First-principles data

orthorhombic ScTaPt2 (010) in Amm2, 7.3 Å film
functional: PBEsol
surface formation energy: 1.97 J m⁻²

Li4SO in P4/mmm
functional: HSE06@PBE
calculated band gap: 3.79 eV

hexagonal ordered Sc0.5Al0.5N in P-6m2
functional: LDA
length of lattice vector a: 3.489 Å
c-axis length: 4.297 Å

trigonal ordered AlAs0.5Sb0.5 in P3m1
functional: PBE
cell volume per atom: 26.7 Å3/atom

rhombohedral GaAlO3 in R32, Zn_Ga center, 1 in 8
functional: mBJ
total spin moment ms of the cell: 1 μB
maximum local spin moment: 0.129 μB

monoclinic ordered Ta0.5Nb0.5Al3 in C2/m
functional: PET-OMat-S (machine-learned potential)
frequency of the lowest Γ-point optical mode (negative values denote imaginary frequencies): 133.8 cm^-1

orthorhombic magnesium silicon nitride (100), 13.2 Å film
functional: PBE+D3
EA: 2.28 eV

monoclinic H2CoO2 in C2/m, Ag_Co center, 1 in 6
functional: r2SCAN
remark: doubtful: it includes the strain energy of another functional's geometry
substitution energy: 2.29 eV